m-ZrO2, Hf–O complex (Hf(Zr)–O(i)), charge +1, spin 1/2, about C1 symmetry, nucleus: Zr with 7 O at 2.07 to 2.27 Å, 3.23 Å from the atom with the most spin by DD-PBE0 on HSE06 geometries (remark: this charge is never the stable one; the isotropic part is numerically unsure by about 3 MHz; the isotropic part lacks core polarization) -> isotropic component of the ⁹¹Zr hyperfine tensor 3.57 MHz